Compound & Theory & Remark & Result \\
\hline
film of W(110) on MgO(001) (rock salt type) & r2SCAN+rVV10 with HSE06 band edges & - & n-type SBH 3.25 eV \\
V$_8$N(110) on PbZrO$_3$(001) & r2SCAN+rVV10 with HSE06 band edges & this method failed a lab check: a barrier's change between two metals on one substrate & n-type SBH 0.423 eV; p-type SBH 3.11 eV \\
Fm-3m LaSb(100) on P63/mmc WSe2(0001) & r2SCAN+rVV10 & - & shortest film–substrate distance 3.38 Å; interface dipole barrier -0.0728 eV \\
film of Pt(111) on ZrO$_2$(001) (tetragonal zirconia structure) & r2SCAN+rVV10 & this method failed a lab check: a work of adhesion's change between two substrates & work of separation 1.11 J/m2; work of adhesion (limited to the metal's work of cohesion) 1.11 J/m2; Young's contact angle 118 degrees \\
BeS(110) with a BiO$_2$(111) overlayer & r2SCAN+rVV10 & - & work of separation 1.67 J/m2; shortest film–substrate distance 1.55 Å; interface dipole barrier -0.129 eV \\
SnTe(100) with a Bi$_2$Se$_3$O$_{10}$(11$\bar{1}$) overlayer & r2SCAN+rVV10 & - & work of separation 0.290 J/m2; shortest film–substrate distance 2.26 Å; interface dipole barrier 0.243 eV \\
Ge(100) with a CaHBr(001) overlayer & r2SCAN+rVV10 & - & work of separation 0.326 J/m2; shortest film–substrate distance 3.56 Å; interface dipole barrier 0.541 eV \\
SnO$_2$(100) with an YScO$_3$(001) overlayer & r2SCAN+rVV10 & - & work of separation 2.91 J/m2; shortest film–substrate distance 1.99 Å; interface dipole barrier -2.70 eV \\